KAsF$_6$(001) (C2/m), t$_{film}$ = 12.6 Å by LDA -> ionization energy 9.82 eV
Zr2TiSiO8 (Cmm2), neutral Zr vacancy (site 2 of 2), 48-atom cell by r²SCAN (remark: doubtful: two programs disagree under PBEsol) -> total spin moment per cell 2 μ_B
Ti$_3$Nb$_2$Ru$_5$(101) (P4/mmm), t$_{film}$ = 6.0 Å by r²SCAN -> work function 3.98 eV
MgZn$_2$S$_3$(010) (Imm2), t$_{film}$ = 11.6 Å by sX-LDA -> electron affinity χ 3.79 eV
ordered Sr$_{0.5}$Ca$_{0.5}$SnTe$_2$ (P2/m), neutral vacancy on the tin sublattice (site 1 of 2), supercell size: 32 atoms, reference: pure elements by HSE06 (remark: doubtful: it includes the strain energy of another functional's geometry) -> formation enthalpy 1.85 eV
Pt$_9$Zn$_2$Sn (P4/mmm), neutral vacancy on the platinum sublattice (site 4 of 4), 24-atom supercell by r²SCAN -> average DOS within approximately ±0.4 eV of the Fermi level 0.648 states/eV per atom
Fe3NiSi4 (R3), neutral Ni-on-Fe antisite, 32-atom cell, from the pure elements by PBEsol -> formation enthalpy -0.05 eV
Nb$_3$Si$_2$ (P4/mbm), strontium substitutional on niobium (6-fold site), 1/18 substitution by GAM (remark: doubtful: it includes the strain energy of another functional's geometry) -> substitutional energy 5.28 eV